Simulation summary

Task: estimate the PBEsol on r2SCAN geometries result for Ga_Si in cubic ruthenium monosilicide (Pm-3m, cubic) (chemical potentials bounded by the elemental phases or spontaneous vacancy formation, competing compounds not considered) (remark: not checked against measurements; may not be converged with the cell's size).
Answer: defect formation energy of dissolved Ga, Ru-rich chemical potentials, bulk Ga reference -0.56 eV and defect formation energy of dissolved Ga, Si-rich chemical potentials, bulk Ga reference 0.36 eV

Q: What does HSE06 ΔSCF on r2SCAN+rVV10 geometries give for a surface Zr atom (bonded to 6 O; 1.8 Å below the adsorbate-free surface's top heavy atom) beside intact adsorbed GaEt3 on hydroxyl-covered monoclinic ZrO2(-111) with a bridging OH density of 4.5 × 10¹⁴ cm⁻² (surface coverage 0.75 nm⁻²) (remark: its lab check passed, but had no case like this; a bond of the surface opens; less sure for a transition metal in a compound)?
A: The Zr 3d5/2 CLS relative to the substrate component is 0.06 eV.

Q: What does DFT-PBEsol give for the band of the torsion of OH bonded to Hf (one mode per cell) at the reacting site before the step Hf-O-H* + SiH(NMe2)3 → Hf-O-SiH(NMe2)2* + HNMe2 (earlier: HfCl4 binds at O-H and loses Cl as HCl, then H2O replaces the grafted group's Cl with OH, releasing HCl (three times)) on α-cristobalite SiO2(101) with 4.9 single silanols per nm² (1.6 nm² cell) (remark: not checked against measurements; less sure, as it couples to atoms that were held)?
A: The per-cell infrared absorption intensity for light polarized normal to the surface is 12 km/mol.

Task: estimate the B2GP-PLYP-D3(BJ)//ωB97X-D3(BJ) result for the gas-phase ion-pair formation e⁻ + Ti(MeCp)H3 → TiH3⁺ (rearranged) + MeCp⁻ + e⁻ (remark: not checked against measurements).
Answer: thermochemical threshold at 0 K 9.52 eV

Task: estimate the PBE0-D3(BJ)//ωB97X-D3(BJ) result for the gas-phase dissociative electron attachment e⁻ + CrO2(NEtMe)2 → CrO(NEtMe)2 + O⁻ (remark: not checked against measurements; the double hybrid and the other functionals disagree).
Answer: thermochemical threshold at 0 K 3.30 eV

Task: estimate the DFT-r2SCAN result for rhombohedral germanium(II) telluride (R3m, rhombohedral) (polar rhombohedral structure, in compression along [2-1-10], other stresses relaxed).
Answer: d(Ge–Te) of the most stretched bond at compressive strain ε_c = 10% 3.567 angstrom and d(Ge–Te) of the most stretched bond at compressive strain ε_c = 12% 3.635 angstrom

Task: estimate the PBEsol on rescaled r2SCAN geometries result for a freestanding 0.57 nm thick membrane with (001) surface orientation, made of tetragonal tantalum monophosphide (I4_1md, tetragonal) (4 atomic planes, different top and bottom terminations (top: Ta), ordered array of 9 N adatoms per nm² on the upper surface) (remark: this method missed its lab check on elements' work functions).
Answer: average work function of the top and bottom surfaces 6.10 eV

Q: What does HSE06 on r2SCAN geometries give for an O atom (bonded to 2 Ga and 2 Zn; 3.46 Å from the defect) at interstitial H (charge +1; as a hydroxyl; nearest metals Ga at 2.5 Å, Zn at 2.6 Å, Ga at 2.7 Å, In at 2.7 Å and In at 2.8 Å) in amorphous In-Ga-Zn oxide (In:Ga:Zn = 1:1:2) (remark: such values missed their lab check; a learned potential made the glass; includes a lasting rearrangement of the glass)?
A: The NQCC C_Q for ¹⁷O is 2.47 MHz.

Q: What does ωB97M-V/C-PCM//B3LYP-D4 give for W-O bond breaking by H3PO4(aq) in WO3 modeled as a WO2(OH)-OWO2OH cluster (1 further explicit water, etchant at 1 mol/L, an alternative to the lowest path found, a path on which the metal first binds the new group) (remark: this method missed its lab check; the metal has fewer neighbors than in many solids, so may react far more easily than its film; the metal may hold too few waters; ωB97M-V's barriers on metals are below measured ones; forms with a further bridge, which can be much lower, were left out)?
A: The free energy of activation ΔG_act (25 °C, max. rise from reactants or any prior minimum) is 70.4 kJ/mol.

Q: What does r2SCAN molecular dynamics give for one impact of a neutral 50 eV Ar atom on Si(100)-(2×1), with one H on each dimer atom (incident along the normal, aimed at a point 0.1 Å from the middle of the widest gap between the top atoms, on a line that passes 1.91 Å from Si 1.2 Å below the top and 0.15 Å from Si 2.5 Å below the top, slab at 0 K) (remark: one trajectory, not a mean)?
A: The closest-approach distance r_min of the projectile to any hydrogen atom is 2.73 angstrom, the closest-approach distance r_min of the projectile to any silicon atom is 1.38 angstrom, the peak recoil kinetic energy of any single Si atom in the slab is 36.43 eV and the peak recoil kinetic energy of any single H atom in the slab is 0.09 eV.

Q: What does LAK with a full core hole on r2SCAN geometries give for an O atom (neighbours Zn at 1.89 Å (which has 3 O), Zn at 1.99 Å (4 O), In at 2.16 Å (4 O), In at 2.28 Å (6 O); 2.69 Å from the defect) at an O vacancy (charge 0; the missing O was bonded to 2 In and 2 Zn; nearest metals Zn at 1.6 Å, In at 1.9 Å, In at 2.2 Å, Zn at 2.4 Å and In at 3.5 Å) in amorphous 2:1:1 indium-gallium-zinc oxide (spectral broadening 1 eV, measured ZnO peak used as the energy calibration standard) (remark: not checked against measurements; a learned potential made the glass)?
A: The O K-edge XANES peak height (absolute cross section, peak 1 of 2) is 0.93 Mb and the O K-edge XAS intensity at the top of peak 2 of 2 (as a cross section) is 0.78 Mb.

Task: estimate the r2SCAN with semicore states result for a Zn atom (bonded to 4 O at 1.85 to 2.09 Å) in amorphous gallium zinc oxide with an atomic Ga:Zn ratio of 1:2 (quenched, defect-free, sample ID 5) (remark: such values missed their lab check; a learned potential made the glass).
Answer: ⁶⁷Zn NQCC (C_Q) 27.9 MHz

Q: What does LDA on r2SCAN+rVV10 geometries give for (0001)-oriented wurtzite Al0.67Sc0.33N between shorted (110)-oriented molybdenum electrodes (8 cation planes thick, ordered alloy with zigzag chains of the rarer cation, bcc Mo strained to fit the film, abrupt single-domain model, with 1/3 N removed and 1/3 O added for each outermost cation at its top interface) (remark: not checked against measurements; such voltages were far off in lab checks, mostly with the wrong sign)?
A: The (φ_n^top − φ_n^bottom)/e at zero displacement field is -0.24 V.

Task: estimate the BEEF-vdW on rescaled rev-vdW-DF2 geometries result for a single Mn impurity on a lattice site in the uppermost plane of the stepped (10-15) surface of Ru (remark: the same calculation in rev-vdW-DF2 missed its lab check on pure metals).
Answer: energy of substituting a free manganese atom for ruthenium, with the removed atom going to solid ruthenium -3.84 eV and ΔE_seg (this site minus the equivalent site at 3.9 Å depth) -0.50 eV

Task: estimate the DFT-r2SCAN result for Zn migration by the vacancy mechanism in Pd2Si (P-62m) (on Pd's site, paired with a vacancy of Pd).
Answer: QTAIM charge of Zn in the ground-state configuration 0.53 e, μ(Zn) in the lowest-energy state 0 μB, defect relaxation volume in the ground state -1.4 Å^3, d_min(Zn-Pd) in the lowest-energy configuration 2.65 angstrom and d_min(Zn-Si) in the lowest-energy configuration 2.67 angstrom

Task: estimate the r2SCAN+rVV10 result for a Si dangling bond (backed by three O) near the interface of SiO2 on Si0.75Ge0.25(110) strained to Si (4.3 Å into the amorphous SiO2 from interface 2, total charge 0, reaction: Si-H + HCl → Si-Cl + H2) (remark: one path at one site in one model; the reactants have a lower arrangement; not checked against measurements).
Answer: forward activation energy 0.99 eV and E_FS − E_IS -1.50 eV

Task: estimate the optB88-vdW//rev-vdW-DF2 result for the reaction H2* → 2 H* on Si-terminated PtSi(011) (axes b < a < c) precovered with 5.1 H per nm² (lateral cell area: 1.58 nm²) (remark: the same calculation in rev-vdW-DF2 missed its lab check on clean surfaces' barriers).
Answer: barrier height from the adsorbed reactant to the transition state 0.84 eV, reverse barrier height, E_b,rev, from products at infinite separation on the surface 0.58 eV, saddle-point energy with respect to the gaseous reactant 0.77 eV and change in apparent activation energy relative to the clean surface, both measured from the gas phase 0.34 eV

Task: estimate the DFT-r2SCAN result for a Ga atom (neighbours O at 1.84, 1.86 and 2.16 Å; nearest metal Zn at 2.99 Å; 2.95 Å from the defect) with the most spin in its sphere at an O vacancy with one H 3.6 Å away (charge 0; as H on metal; the missing O was bonded to 1 In, 2 Ga and 1 Zn; the metals nearest to the vacant site are Ga at 1.8 Å, Zn at 2.7 Å, Ga at 3.0 Å, Ga at 3.4 Å and Ga at 3.7 Å) in low-density a-InGaZnO4 (ρ = 4.75 g/cm³) (remark: not checked against measurements; a learned potential made the glass; this method's Ga and In couplings were 30 to 70% too small in two measured radicals; the isotropic part lacks core polarization; this form is never the stable one in HSE06).
Answer: isotropic hyperfine parameter for ⁶⁹Ga 4288 MHz, ⁶⁹Ga hyperfine tensor eigenvalue closest to zero 4214 MHz, ⁶⁹Ga hyperfine principal value (intermediate in magnitude) 4216 MHz and largest-magnitude principal value of the ⁶⁹Ga hyperfine tensor 4435 MHz

Task: estimate the r2SCAN on r2SCAN+rVV10 geometries result for an unsupported 6-cation-layer ZrO2 (111) slab cleaved from the monoclinic P21/c phase (bare slab, 2 Gd_Zr + 1 V_O per 49 Å² cell, Gd in the middle layers) (remark: not checked against measurements).
Answer: dopant formation energy with bixbyite Gd2O3 as source and monoclinic ZrO2 as sink 0.637 eV per Gd and doping-induced change in vacuum-level offset (absolute value) 0.25 eV

Task: estimate the DD-PBE0 on HSE06 geometries result for S on the C site complexed with vanadium on the Si site in 4H-carborundum (4H polytype, charge +2, spin 1/2, on the quasi-cubic site of C and the quasi-cubic site of Si, about Cs symmetry, nucleus: Si with 4 C at 1.87 to 1.90 Å, 3.19 Å from the atom with the most spin, mean of 2 alike).
Answer: atomic spin population (Voronoi partitioning) 0.003 electrons

Task: estimate the r2SCAN+rVV10 result for the band of the skeletal bend at B bonded to two F and Ir (mixed with the Ir-F stretch of F bonded to Ir; the lower in wavenumber of 2 such; one mode per cell) at the reacting site before the step F* + BF2* → BF3 (earlier: BF3 dissociates at its bond to F) on bare Ir(111) surface (A_cell = 1.0 nm²) (remark: such values missed their lab check in r2SCAN+rVV10).
Answer: ω_harm 438 1/cm

Task: estimate the DFT-r2SCAN result for the Li_Ga–N_O pair in beta-gallium sesquioxide (C2/m, monoclinic) (charge +3, at a 4-fold site of Ga and a 3-fold site of O, C1 symmetry, local vibrational mode: the highest of 3, mainly a stretch of O-N) (remark: its lab check passed, but had no case like this).
Answer: harmonic vibrational wavenumber 1407 1/cm, harmonic vibrational frequency with the defect's ¹⁴N replaced by ¹⁵N 1380 1/cm and harmonic wavenumber after ¹⁶O → ¹⁸O isotopic substitution of one oxygen atom 1.23 Å from the defect's nitrogen 1374 1/cm

Q: What does HSE06 on r2SCAN geometries give for an O atom (bonded to 3 Ga; 2.86 Å from the defect) at interstitial H (charge +1; as a hydroxyl; nearest metals Ga at 2.5 Å, Ga at 2.6 Å, Ga at 2.6 Å, Ga at 3.1 Å and Ga at 3.2 Å) in amorphous 1:4:1 indium-gallium-zinc oxide (remark: such values missed their lab check; a learned potential made the glass)?
A: The NQCC C_Q for ¹⁷O is 6.02 MHz.

Q: What does DD-PBE0 on HSE06 geometries give for the N_O–V_O pair in zircon-type ZrSiO4 (charge +2, spin 1/2, about Cs symmetry, nucleus: Zr with 6 O at 2.05 to 2.33 Å and 1 N at 2.23 Å, 2.23 Å from the atom with the most spin) (remark: the isotropic part is numerically unsure by about 3 MHz; the isotropic part lacks core polarization)?
A: The ⁹¹Zr Fermi contact term A_iso is 14.6 MHz.